{"formula": "Mg3Ni4P4", "sg": "C2/m", "xc": "r2SCAN", "density of states within about 0.4 eV of the Fermi level [states/eV per atom]": 0.398}
{"formula": "Ge7SiC4", "sg": "P3m1", "case": "V_C^× defect (site 4 of 4), 36-atom host supercell", "xc": "r2SCAN", "density of states within about 0.4 eV of the Fermi level [states/eV per atom]": 0.202}
{"formula": "anti-ThCr2Si2-type La2BiO2", "case": "Hf_Bi defect, 1 out of 5", "xc": "r2SCAN", "density of states within about 0.4 eV of the Fermi level [states/eV per atom]": 0.135}
{"formula": "Hf3Ge", "sg": "P1", "case": "V_Ge^× defect, 32-atom host supercell", "xc": "r2SCAN", "density of states within about 0.4 eV of the Fermi level [states/eV per atom]": 0.834}
{"formula": "CoCu7", "sg": "P2/m", "case": "Ni_Cu defect (site 4 of 5), 1 out of 28", "xc": "vdW-DF-cx", "density of states within about 0.4 eV of the Fermi level [states/eV per atom]": 0.601, "spin polarisation near the Fermi level [%]": -42.40, "net spin moment of the cell [μB]": 5.499, "largest spin moment on one atom [μB]": 1.335}
{"formula": "TiPd3", "sg": "I4/mmm", "case": "Au_Pd defect (site 2 of 2), 1 out of 24", "xc": "r2SCAN", "density of states within about 0.4 eV of the Fermi level [states/eV per atom]": 0.528}
{"formula": "ZrIr7", "sg": "Fm-3m", "case": "neutral Ir vacancy (next to 12 Ir), 32-atom cell", "xc": "mBEEF", "density of states within about 0.4 eV of the Fermi level [states/eV per atom]": 0.729}
{"formula": "α-Ta2C", "sg": "P-3m1", "case": "Bi substituting for Ta, 1 in 18", "xc": "LDA", "density of states within about 0.4 eV of the Fermi level [states/eV per atom]": 0.312}